First-principles data

DFT (r2SCAN) run on monoclinic K₄InBrCl₄ (space group Cm), (001) in-plane biaxial strain of +2.4%, no out-of-plane cell relaxation (remark: doubtful) finished: mean electron effective mass = 0.70 m_e
DFT (PBEsol) run on tetragonal Hf₃Pb₂ (space group P4/mbm) finished: volume = 22.6 Å³/atom
TASK run on GaNbF8 (space group Amm2), on the lattice of InNbF8 finished: median energy of the optical transitions = 11.49 eV
DFT (r2SCAN) run on orthorhombic MgHf₄TiNi₆ (space group Imm2), (001) in-plane biaxial strain of +1% finished: density of states within about 0.4 eV of the Fermi level = 0.707 states/eV per atom, energy relative to the unstrained cell = 1.701 meV/atom, mean in-plane stress, positive in tension = 1.881 GPa
SCAN run on monoclinic NiAgCu₂ (space group P2/m) finished: formation energy = 0.18 eV/atom
DFT (r2SCAN) run on rhombohedral InTlF₆ (space group R-3) finished: bulk modulus = 27 GPa
DFT (r2SCAN) run on monoclinic SnAu₂SbBi₂ (space group Cm), pressure: 4 GPa (remark: doubtful: the k-mesh, or the interpolation on it, may be too coarse) finished: density of states within about 0.2 eV of the Fermi level = 0.330 states/eV per atom
PET-OMat-S (machine-learned potential) run on MgHg2ZnS4 (space group R3m) finished: bulk modulus = 55 GPa
SevenNet-l3i5 (machine-learned potential) run on tetragonal Ag₆GeSO₈ (space group I4₁/amd), (001) in-plane biaxial strain of -1% finished: energy relative to the unstrained cell = 0.550 meV/atom, mean in-plane stress, positive in tension = -0.609 GPa
BEEF-vdW run on trigonal RaMnSO₆ (space group P312), pressure: 6 GPa finished: net magnetic moment = 0.33 μB/atom
DFT (PBEsol) run on RhAgP2O8 (space group C2/m), +2% biaxial strain in the (001) plane (remark: doubtful) finished: volume = 12.3 Å³/atom
BEEF-vdW run on monoclinic HfZrPtS₆ (space group Cm) (remark: doubtful: it includes the strain energy of another functional's geometry) finished: formation energy = -1.16 eV/atom